First-principles data

crystal; case; method; remark; Hf 4f7/2 relative binding energy (substrate line set to zero) [eV]; Hf 4f7/2 XPS shift due to initial-state effects, measured from the substrate's own peak [eV]; screening component of the substrate-referenced hafnium 4f7/2 binding-energy shift [eV]
hydroxylated monoclinic HfO₂(001) surface (7.6 bridging OH/nm²); "surface Hf atom (bonded to 6 O, and to Cl of the adsorbate; 1.1 Å below the adsorbate-free surface's top heavy atom) beside the adsorbed product of the step O-H* + AlCl3 → O-AlCl2* + HCl, adsorption density 0.95 nm⁻²"; r2SCAN ΔSCF on r2SCAN+rVV10 geometries; "its lab check passed, but had no case like this; the product may have lower forms; less sure for a transition metal in a compound"; 0.02; -0.14; 0.16